DFT results

rev-vdW-DF2 predicts that chd adsorbed on Si-terminated tetragonal WSi2(112) (chd: 1,3-cyclohexadiene) (remark: this method missed its lab check on binding energies) has a harmonic free energy of adsorption at 10 Pa and 200 °C of -0.70 eV, a harmonic free energy of adsorption at 10 Pa and 300 °C of -0.41 eV and a harmonic free energy of adsorption at 10 Pa and 400 °C of -0.12 eV.

RPBE//rev-vdW-DF2 predicts that N(CH3)3 adsorbed on Cu(111) (remark: the same calculation in rev-vdW-DF2 missed its lab check) has an energy of adsorption (negative = exothermic) of 0.18 eV and a formation energy taking CH4(g), NH3(g) and H2(g) as reference states of 3.34 eV.